Computed values

1. amorphous Ga-Zn-O with Ga:Zn = 1:1, O atom (bonded to 2 Ga and 1 Zn; 1.98 Å from the defect) at an O vacancy (charge +2; the missing O was bonded to 2 Ga and 1 Zn; nearest metals Ga at 1.8 Å, Zn at 2.5 Å, Ga at 2.6 Å, Ga at 2.7 Å and Ga at 3.4 Å): r2SCAN (remark: not checked against measurements; a learned potential made the glass; includes a lasting rearrangement of the glass; without the cell's charged background, about 0.2 eV higher per unit of positive charge; with the core hole its sign may differ) O 1s XPS binding energy shift (initial-state approximation) referenced to the mean of all O sites in the defect-free film 0.57 eV, O 1s binding energy shift in the initial-state approximation, relative to the same atom without the defect 0.56 eV
2. amorphous Ga-Zn oxide (Ga:Zn = 1:5), O atom (bonded to 1 Ga and 2 Zn; 2.64 Å from the defect) at an O vacancy with one H 2.3 Å away (charge -1; as H on metal; the missing O was bonded to 2 Ga and 1 Zn; the metals nearest to the vacant site are Ga at 1.6 Å, Ga at 1.8 Å, Zn at 2.5 Å, Zn at 2.9 Å and Zn at 3.3 Å): r2SCAN (remark: not checked against measurements; a learned potential made the glass; metals trap two of the electrons, and in HSE06 such forms are almost never as stable as charge +1; without the cell's charged background, about 0.2 eV higher per unit of positive charge; with the core hole its sign may differ) O 1s XPS binding energy shift (initial-state approximation) referenced to the mean of all O sites in the defect-free film -0.65 eV, O 1s binding energy shift in the initial-state approximation, relative to the same atom without the defect -0.29 eV
3. amorphous In-Zn oxide (In:Zn = 1:3), O atom (bonded to 1 In and 3 Zn; 3.81 Å from the defect) at an O vacancy holding two H (charge +2; as one H on metal and a hydroxyl; the missing O was bonded to 3 In and 1 Zn; nearest metals Zn at 1.7 Å, In at 2.0 Å, In at 2.6 Å, In at 3.0 Å and In at 3.6 Å): r2SCAN (remark: not checked against measurements; a learned potential made the glass; without the cell's charged background, about 0.2 eV higher per unit of positive charge; with the core hole its sign may differ) O 1s XPS binding energy shift (initial-state approximation) referenced to the mean of all O sites in the defect-free film -0.29 eV, O 1s binding energy shift in the initial-state approximation, relative to the same atom without the defect -0.03 eV
4. amorphous In-Ga oxide (In:Ga = 2:1), O atom (bonded to 1 In and 2 Ga; 3.24 Å from the defect) at an O vacancy holding one H (charge -1; as H on metal; the missing O was bonded to 2 In and 2 Ga; nearest metals In at 1.9 Å, Ga at 2.1 Å, In at 2.2 Å, Ga at 2.3 Å and Ga at 3.4 Å): r2SCAN (remark: not checked against measurements; a learned potential made the glass; it may ionize in a larger cell; metals trap two of the electrons, and in HSE06 such forms are almost never as stable as charge +1; includes a lasting rearrangement of the glass; without the cell's charged background, about 0.2 eV higher per unit of positive charge; with the core hole its sign may differ) O 1s XPS binding energy shift (initial-state approximation) referenced to the mean of all O sites in the defect-free film 0.07 eV, O 1s binding energy shift in the initial-state approximation, relative to the same atom without the defect -0.04 eV